{"compound": "wurtzite GaN", "space_group": "P63mc", "system": "Mn on Ga's site next to Zn on Ga's site, charge -1, spin 2, about Cs symmetry, nucleus: Ga with 4 N at 1.93 to 1.95 Å, 3.21 Å from the atom with the most spin, mean of 2 alike", "method": "hybrid DFT (HSE06)", "quadrupole coupling eQVzz/h of ⁶⁹Ga [MHz]": -4.54, "field-gradient asymmetry η": 0.17, "net spin on the atom (in its Voronoi cell) [electrons]": 0.009, "net s spin on the atom (in its PAW sphere) [electrons]": 0.003, "net p spin on the atom (in its PAW sphere) [electrons]": 0.004, "net d spin on the atom (in its PAW sphere) [electrons]": 0.002}
{"compound": "beta-Ga2O3", "system": "Mo atom occupying a Ga lattice site, charge 0, spin 3/2, on the Ga site with 6 O at a mean 2.00 Å, about Cs symmetry, nucleus: Ga with 4 O at 1.82 to 1.86 Å, 3.4 Å from the atom with the most spin, mean of 2 alike", "method": "r2SCAN on HSE06 geometries", "quadrupole coupling eQVzz/h of ⁶⁹Ga [MHz]": 18.2, "net spin on the atom (in its Voronoi cell) [electrons]": 0.005}